1. Ga2Te3 (gallium sesquitelluride) (space group #9), neutral gallium monovacancy (V_Ga), Ga-rich conditions: r2SCAN+rVV10 formation energy 1.94 eV
2. Ni3CoO6 (space group #148), neutral oxygen monovacancy (V_O), O-rich conditions: r²SCAN formation energy 2.22 eV
3. Sr2IrTaO6 (space group #12), neutral oxygen monovacancy (V_O), O-rich conditions: r²SCAN formation energy 4.66 eV
4. ScPt5Si (space group #123), neutral silicon monovacancy (V_Si), Si-rich conditions: r²SCAN formation energy 4.50 eV
5. Ca5MgO6 (space group #12), neutral calcium monovacancy (V_Ca), Ca-rich conditions: r2SCAN+rVV10 formation energy 9.10 eV
6. Sc6AsS3 (space group #11), neutral sulfur monovacancy (V_S), S-rich conditions: r²SCAN formation energy 4.51 eV
7. CaNb2O6 (calcium metaniobate) (space group #12), neutral oxygen monovacancy (V_O), O-rich conditions: r²SCAN formation energy 5.77 eV
8. MgHf3N4 (space group #12), neutral nitrogen monovacancy (V_N), N-rich conditions: r²SCAN formation energy 4.21 eV
9. Ti3O5 (trititanium pentaoxide) (space group #12), neutral oxygen monovacancy (V_O), O-rich conditions: r2SCAN+U formation energy 5.92 eV
10. CaHf(BO3)2 (space group #148), neutral oxygen monovacancy (V_O), O-rich conditions: r²SCAN formation energy 6.75 eV
11. AlSiCN (space group P3m1), neutral N vacancy, N-rich: r²SCAN formation energy 6.16 eV
12. YHf5N4 (space group #12), neutral nitrogen monovacancy (V_N), N-rich conditions: r²SCAN formation energy 4.16 eV
13. NaCaPd2Si (space group C2), neutral Ca vacancy, Ca-rich: r²SCAN formation energy 2.73 eV
14. MnPt5Ga (space group #123), neutral manganese monovacancy (V_Mn), Mn-rich conditions: r²SCAN formation energy 3.22 eV
15. CuGaSeS (space group #24), neutral copper monovacancy (V_Cu), Cu-rich conditions: r²SCAN formation energy 0.38 eV
16. ScPtSi (space group #62), neutral platinum monovacancy (V_Pt), Pt-rich conditions: r²SCAN formation energy 3.50 eV
17. Sr4Bi6O19 (space group #197), neutral bismuth monovacancy (V_Bi), Bi-rich conditions: r²SCAN formation energy 7.43 eV
18. NaLaNi (space group #164), neutral nickel monovacancy (V_Ni), Ni-rich conditions: r²SCAN formation energy 0.42 eV
19. tetragonal CsAuI3 perovskite (space group I4/mmm), neutral I vacancy, I-rich: r2SCAN+rVV10 formation energy 1.05 eV
20. Sc2Hf2N3 (space group #12), neutral nitrogen monovacancy (V_N), N-rich conditions: r²SCAN formation energy 4.57 eV
21. MgPt2Al (space group #225), neutral aluminum monovacancy (V_Al), Al-rich conditions: r²SCAN formation energy 2.60 eV
22. BaGaN (space group C2/m), neutral N vacancy, N-rich: r²SCAN formation energy 1.29 eV
23. VBO4 (space group #82), neutral oxygen monovacancy (v_O), O-rich conditions: r²SCAN formation energy 4.13 eV
24. GeSb2Te4 (GST-124) (space group #160), neutral tellurium monovacancy (V_Te), Te-rich conditions: r2SCAN+rVV10 formation energy 1.56 eV